Zr2CN [P4/mmm, no. 123] by LDA -> volume 12.1 Å³/atom
ZnNi2O4 [I41/a, no. 88] by HSE06 -> magnetic moment 0.29 μB per atom
ordered Hf0.2Zr0.8O2 [R-3m, no. 166], at a pressure of 15 GPa by PBEsol -> m_e* 0.75 m_0
NbWSn2S8 [Cm, no. 8], +3% strain along the [100] axis, no transverse cell relaxation by PBE+D3(BJ) -> DOS within ~0.4 eV of E_F 0.364 states/eV per atom, E_strained − E_unstrained 1.442 meV per atom, uniaxial stress (tension positive) 0.933 GPa